Simulation summary

Task: estimate the r²SCAN+rVV10 result for RaBeSe2 (C2/c, no. 15).
Answer: D_calc 6.14 g/cm^3 and cohesion energy 4.31 eV per atom

Q: What does HSE06 hybrid DFT give for LaAgO2 (R-3m, no. 166)?
A: The calculated minimum direct band gap is 4.27 eV.

Task: estimate the r²SCAN+rVV10 result for Ba4CuGaSi2 (Amm2).
Answer: average volume per atom 31.8 A^3/atom

Task: estimate the r2SCAN meta-GGA result for a (001) slab of BaLu3Ir4 (P4/mmm, no. 123).
Answer: surface energy per unit area 0.47 J/m²

Task: estimate the VASP (PBEsol) result for SnS, doped with 10^17.9 cm⁻³ Na, grown at 295 °C with anion share 1 and 10^−2.5 bar of hydrogen, annealed at 275 °C (remark: hydrogen from H2 or its compound with the anion, whichever gives it the lower chemical potential; an upper limit).
Answer: log₁₀ of the concentration of compensating charges in cm⁻³ 12

Q: What does r2SCAN meta-GGA give for a (001) slab of BaMgPt (Pnma, no. 62)?
A: The work function is 2.15 eV.

Q: What does r2SCAN meta-GGA give for CaPtZnSi2 (I4mm, no. 107) (NSP calculation)?
A: The ΔE_f is -0.59 eV per atom.

Q: What does PBE against the same mixture give for InTiAsO6 (P312) (compare: mixture)?
A: The PBE decomposition energy E_d (compound minus competing-phase mixture) is 47 meV per atom.